Relaxed structures from a DFT study of these cases:
- interstitial N in Al2Sc (Fd-3m)
- interstitial N next to a vacancy of Sc in Al2Sc (Fd-3m)
- interstitial N next to a vacancy of Al in Al2Sc (Fd-3m)

They can include metastable forms and reference structures, such as a clean host or a free molecule. Learned potentials proposed many of the starting structures, and made any amorphous part.

A periodic cell (Al128NSc63), relaxed in r2SCAN:
192
Lattice="0 -15.1148 0 -15.1148 0 0 0 0 -15.1148" pbc="T T T"
Sc -11.336 -15.102 -15.107
Sc -7.57 -11.336 -15.107
Sc -0.007 -11.348 -15.104
Sc -11.324 -7.55 -15.104
Al -14.183 -14.191 -14.191
Al -6.627 -14.167 -14.165
Al -12.299 -12.312 -14.209
Al -4.742 -12.288 -14.179
Al -10.36 -10.374 -14.209
Al -2.858 -10.394 -14.191
Al -8.481 -8.49 -14.191
Al -0.949 -8.519 -14.179
Al -14.153 -6.608 -14.179
Al -6.598 -6.606 -14.179
Al -12.278 -4.7 -14.191
Al -4.715 -4.724 -14.17
Al -10.384 -2.816 -14.179
Al -2.834 -2.842 -14.17
Al -0.952 -0.959 -14.179
Al -8.506 -0.93 -14.165
Sc -13.167 -9.506 -13.279
Sc -1.929 -13.264 -13.243
Sc -9.511 -13.161 -13.161
Sc -5.664 -9.444 -13.233
Sc -1.879 -5.679 -13.226
Sc -9.408 -5.628 -13.243
Sc -13.228 -1.893 -13.233
Sc -5.669 -1.888 -13.224
Al -12.303 -14.201 -12.301
Al -4.735 -14.179 -12.282
Al -14.249 -12.354 -12.31
Al -6.626 -12.284 -12.282
Al -1.036 -10.492 -12.32
Al -8.471 -10.369 -12.301
Al -2.825 -8.51 -12.279
Al -10.318 -8.423 -12.31
Al -4.712 -6.613 -12.281
Al -12.18 -6.521 -12.32
Al -14.162 -4.733 -12.279
Al -6.602 -4.719 -12.281
Al -8.493 -2.822 -12.282
Al -0.944 -2.845 -12.281
Al -2.839 -0.956 -12.281
Al -10.388 -0.932 -12.282
N -13.59 -9.082 -11.386
Sc -7.567 -15.105 -11.333
Sc -3.806 -11.35 -11.338
Sc -15.05 -7.622 -11.344
Sc -7.551 -7.56 -11.339
Sc -11.322 -3.752 -11.338
Sc -3.768 -3.789 -11.334
Sc -15.112 -0.006 -11.339
Al -10.369 -14.203 -10.367
Al -2.845 -14.187 -10.384
Al -8.469 -12.303 -10.367
Al -0.969 -12.298 -10.406
Al -6.621 -10.392 -10.391
Al -4.726 -8.503 -10.39
Al -10.374 -6.589 -10.406
Al -2.834 -6.619 -10.382
Al -8.485 -4.712 -10.384
Al -0.938 -4.724 -10.382
Al -14.169 -2.831 -10.39
Al -6.606 -2.835 -10.389
Al -4.723 -0.952 -10.389
Al -12.28 -0.936 -10.391
Al -14.242 -10.451 -10.294
Al -12.221 -8.43 -10.294
Sc -13.165 -13.178 -9.503
Sc -9.495 -9.507 -9.503
Sc -5.661 -13.236 -9.439
Sc -1.919 -9.449 -9.43
Sc -5.67 -5.673 -9.445
Sc -13.224 -5.639 -9.43
Sc -9.436 -1.896 -9.439
Sc -1.885 -1.887 -9.445
Al -8.489 -14.183 -8.488
Al -0.935 -14.164 -8.506
Al -10.364 -12.308 -8.458
Al -2.839 -12.283 -8.5
Al -12.29 -10.382 -8.452
Al -4.734 -10.393 -8.497
Al -6.624 -8.508 -8.507
Al -8.508 -6.622 -8.506
Al -0.944 -6.613 -8.487
Al -10.389 -4.719 -8.5
Al -2.831 -4.727 -8.496
Al -12.28 -2.823 -8.497
Al -4.719 -2.838 -8.502
Al -6.605 -0.952 -8.495
Al -14.164 -0.933 -8.507
Al -14.168 -8.504 -8.394
Sc -11.334 -15.103 -7.567
Sc -15.108 -11.322 -7.56
Sc -7.569 -11.338 -7.567
Sc -11.35 -7.564 -7.56
Sc -3.779 -7.556 -7.554
Sc -7.555 -3.78 -7.557
Sc -0.002 -3.779 -7.554
Sc -3.777 -0.002 -7.557
Al -14.164 -14.163 -6.623
Al -6.607 -14.177 -6.606
Al -12.28 -12.278 -6.609
Al -4.724 -12.283 -6.611
Al -10.394 -10.392 -6.609
Al -2.84 -10.391 -6.61
Al -8.509 -8.508 -6.623
Al -0.959 -8.49 -6.586
Al -14.183 -6.598 -6.586
Al -6.617 -6.616 -6.617
Al -12.281 -4.718 -6.61
Al -4.723 -4.724 -6.612
Al -10.389 -2.833 -6.611
Al -2.833 -2.834 -6.612
Al -8.496 -0.95 -6.606
Al -0.941 -0.94 -6.617
Sc -9.439 -13.233 -5.653
Sc -1.888 -13.226 -5.674
Sc -5.674 -9.448 -5.672
Sc -9.447 -5.67 -5.674
Sc -1.9 -5.657 -5.651
Sc -13.224 -1.884 -5.672
Sc -5.663 -1.894 -5.663
Sc -13.228 -9.444 -5.63
Al -12.281 -14.173 -4.728
Al -4.723 -14.172 -4.723
Al -14.174 -12.283 -4.725
Al -6.613 -12.283 -4.722
Al -8.499 -10.391 -4.728
Al -0.951 -10.394 -4.717
Al -10.389 -8.498 -4.725
Al -2.842 -8.505 -4.716
Al -12.279 -6.606 -4.717
Al -4.725 -6.613 -4.723
Al -14.167 -4.715 -4.716
Al -6.612 -4.723 -4.725
Al -8.501 -2.834 -4.723
Al -0.944 -2.832 -4.723
Al -10.389 -0.945 -4.722
Al -2.834 -0.945 -4.725
Sc -11.333 -11.339 -3.78
Sc -3.782 -11.339 -3.78
Sc -7.556 -7.554 -3.782
Sc -0.007 -7.551 -3.768
Sc -11.333 -3.775 -3.78
Sc -3.778 -3.779 -3.777
Sc -7.554 -0.003 -3.779
Sc -0.004 -0.002 -3.782
Al -10.389 -14.174 -2.832
Al -2.838 -14.173 -2.839
Al -8.499 -12.283 -2.832
Al -0.949 -12.284 -2.835
Al -14.177 -10.394 -2.831
Al -6.617 -10.389 -2.84
Al -12.278 -8.495 -2.831
Al -4.725 -8.503 -2.836
Al -10.388 -6.608 -2.835
Al -2.834 -6.616 -2.831
Al -8.499 -4.72 -2.839
Al -0.942 -4.724 -2.831
Al -14.169 -2.832 -2.836
Al -6.612 -2.833 -2.835
Al -12.283 -0.94 -2.84
Al -4.724 -0.945 -2.835
Sc -13.232 -13.229 -1.902
Sc -5.676 -13.227 -1.888
Sc -1.892 -9.45 -1.889
Sc -9.443 -9.44 -1.902
Sc -13.222 -5.665 -1.889
Sc -5.662 -5.664 -1.894
Sc -9.445 -1.881 -1.888
Sc -1.893 -1.895 -1.894
Al -0.955 -14.18 -0.953
Al -2.846 -12.289 -0.952
Al -12.27 -10.402 -0.97
Al -4.734 -10.399 -0.956
Al -14.171 -8.501 -0.962
Al -6.605 -8.496 -0.956
Al -8.492 -6.602 -0.953
Al -10.383 -4.711 -0.952
Al -12.273 -2.824 -0.956
Al -14.177 -0.952 -0.956
Al -8.506 -14.166 -0.938
Al -10.387 -12.285 -0.944
Al -0.943 -6.614 -0.94
Al -2.833 -4.724 -0.945
Al -4.723 -2.834 -0.943
Al -6.616 -0.941 -0.943
Sc -3.777 -7.557 -0.001
Sc -7.548 -3.771 -0.006
Sc -0.001 -3.78 -0.001
Sc -3.786 -0.01 -0.006
